Simulation summary

At the scalar-relativistic r2SCAN level, an isolated system of one neutral zinc atom and one neutral zirconium atom (lowest electronic state found, spin-unrestricted) shows a ⟨S²⟩ at 0.7 Å of 6.03, a ⟨S²⟩ at 0.8 Å of 6.03, a ⟨S²⟩ at 0.9 Å of 6.03, a ⟨S²⟩ at 1 Å of 6.03, a ⟨S²⟩ at 1.1 Å of 6.03 and a ⟨S²⟩ at 1.2 Å of 6.04. At the scalar-relativistic r2SCAN level, an isolated system of one neutral silver atom and one neutral osmium atom (lowest electronic state found, spin-unrestricted) shows a ⟨S²⟩ at 0.9 Å of 3.76, a ⟨S²⟩ at 1 Å of 3.76, a ⟨S²⟩ at 1.1 Å of 3.76, a ⟨S²⟩ at 1.2 Å of 3.75, a ⟨S²⟩ at 1.3 Å of 3.76 and a ⟨S²⟩ at 1.4 Å of 3.76. According to scalar-relativistic r2SCAN, an isolated system of one neutral hydrogen atom and one neutral germanium atom (lowest electronic state found, spin-unrestricted) has a ⟨S²⟩ at 1.2 Å of 0.76 and a ⟨S²⟩ at 1.3 Å of 0.76. According to scalar-relativistic r2SCAN, an isolated system of one neutral titanium atom and one neutral nickel atom (lowest electronic state found, spin-unrestricted) has a ⟨S²⟩ at 1.1 Å of 2.03, a ⟨S²⟩ at 1.2 Å of 2.02, a ⟨S²⟩ at 1.3 Å of 2.01, a ⟨S²⟩ at 1.4 Å of 2.01, a ⟨S²⟩ at 1.5 Å of 2.01 and a ⟨S²⟩ at 1.6 Å of 2.02.